Simulation summary

cubic HfW (Pm-3m, No. 221), (1 1 0) slab, film 14.0 angstroms in thickness by DFT-LDA (remark: doubtful: it includes the strain energy of another functional's geometry) → E_surf 2.4 J m⁻²
tetragonal AgCuIn₂S₄ (I-4, No. 82), (1 0 0) slab, film 11.2 angstroms in thickness by PBE+D3(BJ) (remark: doubtful: it includes the strain energy of another functional's geometry) → E_surf 1.0 J m⁻²